First-principles data

compound, symmetry, case, theory, remark, result
YSi (yttrium monosilicide), "Cmcm, No. 63", "Si randomly substituted for Y, 6.2 per 100 lattice sites, or 12% of the Y sites", DFT (PBEsol), many defects may have changed form on relaxing, mass density 4.37 g cm⁻³; (V − V_perfect)/V_perfect at equal number of lattice sites (uncertainty ≥ 0.5 pp) -1.3 %
"hydroxylated (-111) surface of monoclinic ZrO2 (2.3 terminal OH/nm², 2.3 bridging OH/nm², 2.3 H2O/nm²)", -, "Zn atom (in C2H5Zn; bonded to C, and to 3 O of the surface) of the adsorbed product of the step O-H* + ZnEt2 → O-ZnEt* + C2H6, coverage 0.75 per nm²", HSE06 ΔSCF on r²SCAN+rVV10 geometries, "its lab check passed, but had no case like this; its calibration, in a metal, may not carry over; the product may have lower forms", "Zn 2p3/2 core-level binding energy (CLBE, from the surface's pre-adsorption vacuum level, aligned to one measured peak) 1026.19 eV"
addition channel of the gas-phase WOCl4 + HCOOH reaction leading to W(HCOO)(OH)Cl4, -, -, ωB97X-D3(BJ), -, Hirshfeld atomic charge q(W) in the product 0.69 e
gas-phase dissociation CrO2Et2 → Cr(O)Et2 + O, -, -, B2GP-PLYP-D3(BJ)//ωB97X-D3(BJ), not checked against measurements; the double hybrid and the other functionals disagree; spin-contaminated, bond cleavage energy at 0 K 6.61 eV
N-containing As vacancy near the interface of Al2O3 on an Ga-terminated GaAs(001) surface, -, "1.7 Å into the GaAs from interface 1, the upper cation-terminated (001) face of GaAs against Al2O3", DFT (r2SCAN), one site in one model; shallow levels aren't counted, charge state with the lowest formation energy at every Fermi level in the GaAs gap 0.00 e
HfF4 (100), -, "ligand transfer F* + AlCl(CH3)2 → Cl* + AlF(CH3)2, which hands Cl to a top Hf atom (originally bonded to 6 F; already with 1 Cl in place of as many F), 1.52 nm² cell", r²SCAN+rVV10, -, "zero-point correction to the adsorption energy before reaction 0.06 eV; reaction ZPE change, ΔZPE_rxn (separated products minus separated reactants) 0.00 eV"
monoclinic HfO2, P21/c, "Al on Hf's site next to W on Hf's site, charge 0, spin 1/2, about C1 symmetry, nucleus: O with 1 W at 2.16 Å, 2 Hf at 2.16 to 2.37 Å, 1 Al at 2.18 Å and 1 O at 2.47 Å, 2.16 Å from the atom with the most spin", PBEsol on HSE06 geometries, -, isotropic ¹⁷O HFCC 0.42 MHz; electron–nuclear dipolar coupling constant T for ¹⁷O (A∥ = A_iso + 2T) -3.92 MHz; e²qQ/h for ¹⁷O 2.10 MHz; local spin population from Voronoi analysis 0.028 electrons
CH3 adsorbed on Si-terminated tetragonal MoSi2(112) precovered with 6.5 CH3 per nm², -, 1.24 nm² cell, rev-vdW-DF2, "the surface itself rearranges; the layer rearranges into a higher form than its reference, and a lower one may exist; the layer has a lower arrangement that the search missed; may include a further rebuilding of the surface", shortest adsorbate-to-substrate C–Si bond distance 1.92 Å; C–H bond length in the adsorbate 1.10 Å